Formula; Space group; System; Functional; Remark; Work function φ [eV]
BaFe₂H₆; -; (101̄1) thin film, about 9 Å thick (on the ordered crystal's own axes); PBEsol; -; 3.57
Ca3Pt2Au; Cmmm; (100) surface, 4.9 Å film; AM05; doubtful; 2.22